When the monoclinic intermetallic Ta6Mo(001) surface (space group C2/m, no. 12) (21.7 Å thick) is calculated with r²SCAN, the work function is 3.77 eV.